When AlMe2Cl adsorbed on bare Si(111), with adatoms and rest atoms (2×2) (coverage 0.65 per nm², intact) is calculated with HSE06-D3//r2SCAN+rVV10 (remark: the same calculation in r2SCAN+rVV10 missed its lab check; partly dissociated, with a bond stretched by over 18%; counts from the monomer, though the vapour can be largely dimers; at best metastable, as a reacted form is lower in r2SCAN+rVV10), the electronic adsorption energy ΔE$_{ads}$, exothermic negative is -1.77 eV.

We ran RPBE//rev-vdW-DF2 on HMe-amd adsorbed on Si-terminated CoSi2(111) (HMe-amd: N,N'-dimethylacetamidine) (remark: the same calculation in rev-vdW-DF2 missed its lab check) and found that its adsorbate binding energy (negative = attractive) is -0.54 eV and its formation energy relative to CH$_{4}$(g), NH$_{3}$(g) and H$_{2}$(g) is 4.79 eV.

When Me2S2 adsorbed on hydroxylated α-Al2O3(0001), with 15.3 bridging OH per nm² (coverage 0.73 per nm², intact) is calculated with r2SCAN+rVV10 (remark: not checked against measurements), the electronic adsorption energy ΔE$_{ads}$, exothermic negative is -0.58 eV.

When the CH$_{3}$F/Cu(111) adsorption system is calculated with optB88-vdW//rev-vdW-DF2 (remark: the same calculation in rev-vdW-DF2 missed its lab check), the adsorbate binding energy (negative = attractive) is -0.23 eV and the formation energy relative to CH$_{4}$(g), HF(g) and H$_{2}$(g) is 0.84 eV.

When BF3 adsorbed on TiN(111), with a full layer of NH in the places of the next N (coverage 1.08 per nm², intact) is calculated with rev-vdW-DF2 (remark: not checked against measurements; an idealized termination), the electronic adsorption energy ΔE$_{ads}$, exothermic negative is -0.72 eV.

When SiH$_{3}$ on the hydroxylated ($\bar{1}$11) facet of monoclinic-phase HfO$_{2}$ bearing both terminal (2.3 nm⁻²) and bridging (2.3 nm⁻²) OH (coverage 0.76 per nm², intact) is calculated with r2SCAN+rVV10 (remark: not checked against measurements), the electronic adsorption energy ΔE$_{ads}$, exothermic negative is -1.06 eV.

When CO adsorbed on the Rh(211) surface precovered with 15.0 × 10^14 O atoms/cm² (1.07 nm² cell) is calculated with optB88-vdW//rev-vdW-DF2 (remark: the same calculation in rev-vdW-DF2 missed its lab check on clean surfaces; an adsorbed state may be short-lived; the search may have missed a lower arrangement of the layer), the adsorbate binding energy (negative = attractive) is -0.95 eV and the ΔE$_{ads}$ relative to the clean surface (positive = weaker adsorption) is 1.16 eV.

When Hf(NEtMe)4 adsorbed on α-cristobalite SiO2(101) with 4.9 Si-CH3 per nm² (coverage 0.61 per nm², intact) is calculated with HSE06-D3//r2SCAN+rVV10 (remark: not checked against measurements), the electronic adsorption energy ΔE$_{ads}$, exothermic negative is -0.73 eV.

We ran rev-vdW-DF2//r2SCAN+rVV10 on adsorbed ZrCl$_{4}$ on β-Si$_{3}$N$_{4}$(0001) with surface densities of 6.0 nm⁻² OH and 6.0 nm⁻² NH (coverage 0.67 per nm², intact) (remark: not checked against measurements; the surface is metastable, as it has a lower form; a bond of the surface opens) and found that its electronic adsorption energy ΔE$_{ads}$, exothermic negative is -1.19 eV.

We ran vdW-DF2 on MeSH adsorbed on Ru(0001), with a full layer of H in fcc hollows (coverage 0.99 per nm², intact) (remark: not checked against measurements) and found that its electronic adsorption energy ΔE$_{ads}$, exothermic negative is -0.29 eV.

We ran RPBE//rev-vdW-DF2 on CH$_{3}$CHCH$_{2}$/RuSi(110) (CsCl-type, Ru/Si-terminated) (remark: the same calculation in rev-vdW-DF2 missed its lab check) and found that its adsorbate binding energy (negative = attractive) is -0.05 eV and its formation energy referenced to gas-phase CH$_{4}$ and H$_{2}$ is 2.99 eV.

When H$_{2}$/anatase-TiO$_{2}$(101), clean surface (coverage 0.86 per nm², intact) is calculated with HSE06-D3//r2SCAN+rVV10, the electronic adsorption energy ΔE$_{ads}$, exothermic negative is -0.17 eV.

We ran rev-vdW-DF2 on N2H4 adsorbed on Mo(321) (remark: this method missed its lab check) and found that its adsorbate binding energy (negative = attractive) is -1.87 eV and its formation energy referenced to gas-phase NH$_{3}$ and H$_{2}$ is 0.02 eV.

We ran r2SCAN+rVV10 on MeOH adsorbed on hydroxylated β-Ga2O3(010), with 5.8 terminal OH and 5.8 bridging OH per nm² (coverage 0.73 per nm², intact) (remark: not checked against measurements) and found that its electronic adsorption energy ΔE$_{ads}$, exothermic negative is -1.10 eV.

When HCHO on the bare iridium (111) surface (coverage 0.98 per nm², intact) is calculated with rev-vdW-DF2 (remark: the same calculation in r2SCAN+rVV10 missed its lab check; at best metastable, as a reacted form is lower in r2SCAN+rVV10), the electronic adsorption energy ΔE$_{ads}$, exothermic negative is -0.96 eV.

We ran HSE06-D3//r2SCAN+rVV10 on SiCl$_{4}$ on a clean germanium (100) surface, p(2×2) reconstruction with asymmetric (buckled) dimers (coverage 0.78 per nm², intact) (remark: the same calculation in r2SCAN+rVV10 missed its lab check; at best metastable, as a reacted form is lower in r2SCAN+rVV10) and found that its electronic adsorption energy ΔE$_{ads}$, exothermic negative is -0.63 eV.